Computed values

ordered In0.5Ga0.5AlBSb3 [P1] | PBEsol | ΔHf: 0.20 eV per atom
ordered Cd0.5Hg0.5S0.25Te0.75 [R3m] | SCAN+rVV10 (remark: doubtful: it includes the strain energy of another functional's geometry) | ΔHf: -0.28 eV per atom
LuSc3In2F14 [Imm2] | SevenNet-0 (machine-learned potential) | ΔHf: -3.51 eV per atom
Lu2MoO6 [I-42m] | HSE06 | ΔHf: -2.93 eV per atom
Ba3Sr3Bi2SbCl3 [Cm] | LDA (remark: doubtful: it includes the strain energy of another functional's geometry) | ΔHf: -1.59 eV per atom
Li2MgNi3H9 [P-3m1] | WC (remark: doubtful: it includes the strain energy of another functional's geometry) | ΔHf: -0.31 eV per atom
ZrCu2Ga [P63/mmc] | r2SCAN | ΔHf: -0.37 eV per atom
Hf2ZrW3N6 [P3] | r2SCAN | ΔHf: -1.18 eV per atom